First-principles data

Calculations on a vacuum-separated HfO₂ (011) slab containing 8 cation planes and constructed from the non-centrosymmetric orthorhombic structure (space group Pca2_1) (top and bottom surfaces each losing 1 O per 37 Å² cell and gaining 2 Cl per O lost, polar direction c) with PBEsol on r2SCAN+rVV10 geometries (remark: not checked against measurements; it may have no barrier to the lower form; only metastable) yield an E_vac(P+ face) − E_vac(P− face) of -1.24 eV.